DFT results

According to r2SCAN meta-GGA, a (210)-oriented B1 calcium sulfide surface (top layer CaS, then CaS, from the bulk band edges) has an ionisation energy of 5.11 eV.

According to r2SCAN+rVV10, a (001)-oriented H3KLi2O3 surface in #11 (top layer H, then O, from the bulk band edges) has an ionisation energy of 5.12 eV.